First-principles data

[optB88-vdW//r²SCAN+rVV10] bare TiN(100), MoO2Cl2 adsorbed on a full inhibitor layer of pyrrole (bound by pyrrole → C4H4N* + ½ H2; 3.9 per nm²), less one molecule per cell,, 1.78 nm² cell (remark: not checked against measurements): adsorption energy for molecular (undissociated) adsorption, negative if favorable = -3.32 eV
[rev-vdW-DF2//r²SCAN+rVV10] (-111) facet of monoclinic HfO₂ bearing 2.3 terminal and 2.3 bridging hydroxyl (OH) groups per square nanometer, butanethiol adsorbed, 1.31 nm² surface unit cell (remark: not checked against measurements): adsorption energy for molecular (undissociated) adsorption, negative if favorable = -1.06 eV